Calculated properties

With r2SCAN, we obtain for B1 Ba1 Cu2 Se4 in I4̄2m a (ρλ)_max (worst transport axis) of 30.5 ×10⁻¹⁶ Ω m².
With r2SCAN, we obtain for FePd12Cu3 in P4/mmm a (ρλ)_max (worst transport axis) of 10.2 ×10⁻¹⁶ Ω m² and a transport spin polarization Pt of 39 %.
With r2SCAN, we obtain for Ca3Pt4Al7 in C2/m a (ρλ)_max (worst transport axis) of 36.3 ×10⁻¹⁶ Ω m².
Calculations on Ca3 Ga1 In12 in P4/mmm with r2SCAN yield a (ρλ)_max (worst transport axis) of 24.5 ×10⁻¹⁶ Ω m².
With r2SCAN, we obtain for Al1 La1 Si1 Y1 in Amm2 a (ρλ)_max (worst transport axis) of 39.0 ×10⁻¹⁶ Ω m² and a transport spin polarization Pt of 29 %.
Calculations on CoNi6Zn3 in P21/m with r2SCAN yield a (ρλ)_max (worst transport axis) of 14.1 ×10⁻¹⁶ Ω m² and a transport spin polarization Pt of 80 %.
With r2SCAN, we obtain for In2 Sn1 Zn1 in P4/mmm a (ρλ)_max (worst transport axis) of 9.09 ×10⁻¹⁶ Ω m².
Calculations on Ba2 Ni1 Rh1 in R3m with r2SCAN+rVV10 yield a (ρλ)_max (worst transport axis) of 110 ×10⁻¹⁶ Ω m² and a transport spin polarization Pt of 46 %.
Calculations on Ag10 Sr1 Zn2 in Fmmm with r2SCAN yield a (ρλ)_max (worst transport axis) of 15.5 ×10⁻¹⁶ Ω m².
Calculations on Al1 In1 Mg14 in P4/mmm with r2SCAN yield a (ρλ)_max (worst transport axis) of 10.6 ×10⁻¹⁶ Ω m².
Calculations on BaCu2Sb2 in C2/m with r2SCAN yield a (ρλ)_max (worst transport axis) of 59.2 ×10⁻¹⁶ Ω m².
Calculations on Fr1 Te8 V5 in C2/m with r2SCAN+rVV10 yield a (ρλ)_max (worst transport axis) of 129 ×10⁻¹⁶ Ω m² and a transport spin polarization Pt of 80 %.
With r2SCAN, we obtain for HfMnRu2 in P4/mmm a (ρλ)_max (worst transport axis) of 13.6 ×10⁻¹⁶ Ω m² and a transport spin polarization Pt of 1 %.
Calculations on Al4 Ba7 Si9 in Fmm2 with r2SCAN yield a (ρλ)_max (worst transport axis) of 137 ×10⁻¹⁶ Ω m².
With r2SCAN, we obtain for LaMg3Zn2 in C2/m a (ρλ)_max (worst transport axis) of 23.7 ×10⁻¹⁶ Ω m².
With r2SCAN, we obtain for Cu1 O4 Sr2 in I4/mmm a (ρλ)_max (worst transport axis) of 477 ×10⁻¹⁶ Ω m².
Calculations on Ca3AgAu in Pm with r2SCAN yield a (ρλ)_max (worst transport axis) of 31.6 ×10⁻¹⁶ Ω m².
With r2SCAN+rVV10, we obtain for La4 Te5 Y1 in I4/m a (ρλ)_max (worst transport axis) of 17.5 ×10⁻¹⁶ Ω m².
Calculations on Cu1 O14 P4 Ru2 in P1̄ with r2SCAN yield a (ρλ)_max (worst transport axis) of 418 ×10⁻¹⁶ Ω m² and a transport spin polarization Pt of -100 %.
With r2SCAN, we obtain for Al5 La1 Ni1 in P4/mmm a (ρλ)_max (worst transport axis) of 24.2 ×10⁻¹⁶ Ω m².
With r2SCAN, we obtain for Mo2 Ni3 Pt4 in C2/m a (ρλ)_max (worst transport axis) of 24.3 ×10⁻¹⁶ Ω m².
Calculations on Mg1 Pd6 Y5 in Immm with r2SCAN yield a (ρλ)_max (worst transport axis) of 17.4 ×10⁻¹⁶ Ω m².
Calculations on C1 Co1 Ge2 Mn1 Y2 in Cm with r2SCAN yield a (ρλ)_max (worst transport axis) of 79.3 ×10⁻¹⁶ Ω m².
Calculations on Au1 Ba2 Sr2 in P4/mmm with r2SCAN yield a (ρλ)_max (worst transport axis) of 39.8 ×10⁻¹⁶ Ω m².
With r2SCAN, we obtain for Ca5 Ga2 Mg2 in Cmce a (ρλ)_max (worst transport axis) of 27.5 ×10⁻¹⁶ Ω m².
With r2SCAN, we obtain for Bi2 P2 Pt7 Zn1 in I4/mmm a (ρλ)_max (worst transport axis) of 24.9 ×10⁻¹⁶ Ω m².
With r2SCAN, we obtain for B3 Mn1 Nb1 in Cmcm a (ρλ)_max (worst transport axis) of 30.8 ×10⁻¹⁶ Ω m².
With r2SCAN, we obtain for Al17 La2 in R3̄m a (ρλ)_max (worst transport axis) of 13.3 ×10⁻¹⁶ Ω m².
With r2SCAN, we obtain for Ga2 Mg4 Y1 in P4₂/mnm a (ρλ)_max (worst transport axis) of 18.7 ×10⁻¹⁶ Ω m².
Calculations on Ca2Pd3PtAl4 in P-4m2 with r2SCAN yield a (ρλ)_max (worst transport axis) of 21.8 ×10⁻¹⁶ Ω m².
Calculations on Ag1 Mn1 Pd3 in P2₁/m with r2SCAN yield a (ρλ)_max (worst transport axis) of 20.5 ×10⁻¹⁶ Ω m².
Calculations on In2 La2 Si1 in Cmcm with r2SCAN yield a (ρλ)_max (worst transport axis) of 70.4 ×10⁻¹⁶ Ω m² and a transport spin polarization Pt of 21 %.